r2SCAN meta-GGA gives Li4IrH3 (P-6m2) an E_f of -0.39 eV atom⁻¹.

r2SCAN meta-GGA predicts that AlZr₂N MAX phase has an E_f of -1.20 eV atom⁻¹.

r2SCAN meta-GGA gives TaHg₄Cl₆ (P3̄1m) an E_f of -0.98 eV atom⁻¹.

r2SCAN+rVV10 gives Si(NH2)F3 (C2221) an E_f of -2.12 eV atom⁻¹.

r2SCAN meta-GGA gives OsSc₃Y₃Te₂ (P6̄2m) an E_f of -0.87 eV atom⁻¹.

r2SCAN+rVV10 predicts that ScSr₂SbO₆ (Fm3̄m) has an E_f of -3.02 eV atom⁻¹.

r2SCAN+rVV10 predicts that Ba3B2C4N4 (C2/m) has an E_f of -0.48 eV atom⁻¹.

r2SCAN meta-GGA gives OsLaSi₃ (I4mm) an E_f of -0.67 eV atom⁻¹.